Al6Re (space group Cmcm) (0.2 at% Al above stoichiometry) was studied in RPBE + dilute-defect thermodynamics (remark: the same calculation in r2SCAN missed its lab check on diffusion in compounds; a lower path may exist; may depend on the cell's size), where its effective activation energy for divacancy-mediated diffusion along the c axis at 300 °C (formation + migration) equals 3.57 eV.